At the MACE-MPA-0 (machine-learned potential) level, Sr2AgMg (space group Amm2, #38) (remark: without LO-TO splitting) shows a highest optical phonon frequency at Γ of 186 1/cm.
At the PBEsol level, L1₂-ordered Pt3Ag (uniaxial strain ∥ [110]: +2%, transverse dimensions constant) (remark: without LO-TO splitting) shows a highest optical phonon frequency at Γ of 199 1/cm.